Calculated properties

At the PBE+D3(BJ) level, Bi3Se4 (R-3m, #166) (uniaxial [1-100] strain of -0.8%) (remark: doubtful) shows an energy relative to the unstrained cell of -0.162 meV/atom.
According to DFT-PBEsol, ZnCdMg2Se4 (P4/mmm, #123) (-0.75% (110) biaxial strain) has an energy relative to the unstrained cell of 0.938 meV/atom and a mean in-plane stress, positive in tension of -1.012 GPa.
At the MACE-MPA-0 (machine-learned potential) level, In4PAs2Sb (Amm2, #38) (uniaxial [010] strain of +1.6%) shows an energy relative to the unstrained cell of 1.203 meV/atom and a uniaxial stress, positive in tension of 0.786 GPa.
At the DFT-PBE level, rhombohedral germanium telluride (-0.8% (10-10) biaxial strain) shows an energy relative to the unstrained cell of 0.689 meV/atom and a mean in-plane stress, positive in tension of -0.482 GPa.
At the MACE-MPA-0 (machine-learned potential) level, AlGaPSb (R3m, #160) (-1.5% (0001) biaxial strain) shows an energy relative to the unstrained cell of 4.454 meV/atom and a mean in-plane stress, positive in tension of -1.927 GPa.
At the DFT (LDA) level, ZnSr2N2 (I4/mmm, #139) (-1% (100) biaxial strain) shows an energy relative to the unstrained cell of 2.143 meV/atom and a mean in-plane stress, positive in tension of -1.938 GPa.
According to MACE-MPA-0 (machine-learned potential), MnGe3S2Se2 (Imm2) (+1.5% biaxial strain in the (001) plane) has an energy relative to the unstrained cell of 4.494 meV/atom and a mean in-plane stress, positive in tension of 2.242 GPa.
At the GFN1-xTB (tight binding) level, Ga2Al2PAs3 (P-4m2) (-0.5% biaxial strain in the (001) plane) shows an energy relative to the unstrained cell of 0.314 meV/atom and a mean in-plane stress, positive in tension of -0.452 GPa.
At the EAM (force field) level, Co2Ni2Cu (R3m) (-0.75% biaxial strain in the (0001) plane) shows an energy relative to the unstrained cell of 1.442 meV/atom and a mean in-plane stress, positive in tension of -2.815 GPa.
At the PET-OMat-S+D3(BJ) (machine-learned potential) level, Ti2PbBaO6 (I4mm, #107) (+1.6% (001) biaxial strain, out-of-plane dimension fixed) shows an energy relative to the unstrained cell of 6.924 meV/atom and a mean in-plane stress, positive in tension of 5.119 GPa.
At the DFT-PBEsol level, SnSi2Ge3 (C222, #21) (-2% (001) biaxial strain) shows an energy relative to the unstrained cell of 7.791 meV/atom and a mean in-plane stress, positive in tension of -2.666 GPa.
According to PBE+D3, In5P4As (R3m, #160) (+3% (0001) biaxial strain, out-of-plane dimension fixed) has an energy relative to the unstrained cell of 20.10 meV/atom and a mean in-plane stress, positive in tension of 3.746 GPa.